## Ti4MoCo3 (P4/mmm)
r2SCAN results
Wulff shape elongation: 1.004
degree of flatness of the equilibrium particle shape: 1
Wulff-shape surface energy Σγ_hkl A_hkl/ΣA_hkl: 2.36 J m⁻²
E_form (5 nm NP): -0.042 eV per atom
Wulff crystal sphericity: 0.94

## K5AgO2Se (P4/mmm)
r²SCAN+rVV10 results
Wulff shape elongation: 1.41
degree of flatness of the equilibrium particle shape: 1
Wulff area ratio A_{hkl}/A_total for the dominant form: 67 %
Wulff-shape surface energy Σγ_hkl A_hkl/ΣA_hkl: 0.36 J m⁻²
E_form (5 nm NP): -1.084 eV per atom
Wulff crystal sphericity: 0.862